{"formula": "VPd2Ag", "sg": "P4/mmm", "xc": "r2SCAN", "cell volume per atom [Å³ per atom]": 15}
{"formula": "Mn2FeCo3Si6", "sg": "C2/m", "xc": "RPA@PBEsol", "remark": "doubtful: it includes the strain energy of another functional's geometry", "excess enthalpy over a mechanical mixture of P4/mmm MnCoSi2 and P4/mmm FeCoSi2 [meV per atom]": -5.773}
{"formula": "MgS", "sg": "P63mc", "xc": "LDA", "computed minimum direct band gap [eV]": 3.393}
{"formula": "Ti3Ru4Cu", "sg": "Pmmm", "case": "on the lattice of Ti3Ru4Al", "xc": "LAK", "density of states within about 0.2 eV of the Fermi energy [states/eV per atom]": 0.656}
{"formula": "Sn2GeSi", "sg": "Fmm2", "case": "-0.5% biaxial strain in the (100) plane", "xc": "r2SCAN", "computed electronic band gap [eV]": 0.0}
{"formula": "MoCu2Br6", "sg": "R-3", "case": "-1.2% biaxial strain in the (0001) plane", "xc": "rVV10", "remark": "without LO-TO splitting", "highest Γ-point phonon frequency [cm⁻¹]": 219}
{"formula": "InY3N", "sg": "Pm-3m", "case": "+2.25% biaxial strain in the (001) plane, other dimensions held", "xc": "AM05", "density of states within about 0.2 eV of the Fermi energy [states/eV per atom]": 0.407, "strain-induced change in total energy [meV per atom]": 14.90, "average in-plane stress (tensile positive) [GPa]": 4.558}
{"formula": "NiCoB2", "sg": "Amm2", "xc": "PBEsol", "heat of formation [eV atom⁻¹]": -0.4}